{"formula": "H at the Σ9 (114)[1-10] symmetric tilt grain boundary in bcc Mo", "case": "one solute atom per 0.84 nm²", "xc": "DFT (r2SCAN)", "remark": "not checked against measurements", "E_seg^FS (interstitial site in bulk Mo → most stable site on either fracture surface, negative = bound) [eV]": -1.47}